Computed values

At the DFT (r2SCAN) level, a freestanding 0.43-nm-diameter nanowire oriented along the [21̄1̄0] direction of TaN (tantalum nitride) (#187) (modeled as a periodic Ta₂N₂ cell of 4 atoms) shows a N_broken/N_bulk for bonds no longer than 2.67 Å in the ideal cut of 50 % and a ratio of undercoordinated to total atoms N_uc/N_tot for the ideal bulk truncation of 100 %.

According to DFT (r2SCAN), a freestanding 1.04-nm-diameter nanowire oriented along the [111] direction of RhSi (rhodium silicide) (#198) (modeled as a periodic Rh₂₇Si₂₇ cell of 54 atoms) has a N_broken/N_bulk for bonds no longer than 2.98 Å in the ideal cut of 25 % and a ratio of undercoordinated to total atoms N_uc/N_tot for the ideal bulk truncation of 70 %.

According to DFT (r2SCAN), a free-standing 1.21 nm diameter [100] nanowire of TiSi2 (Fddd) (with a the shortest axis and c the longest, 39 atoms per repeat, as Ti13Si26) has a N_broken/N_bulk for bonds no longer than 3.06 Å in the ideal cut of 19 % and a ratio of undercoordinated to total atoms N_uc/N_tot for the ideal bulk truncation of 67 %.

At the DFT (r2SCAN) level, a free-standing 0.47 nm diameter [110] nanowire of NiSi2 (Fm-3m) (5 atoms per repeat, as Ni2Si3) shows a N_broken/N_bulk for bonds no longer than 2.8 Å in the ideal cut of 52 % and a ratio of undercoordinated to total atoms N_uc/N_tot for the ideal bulk truncation of 100 %.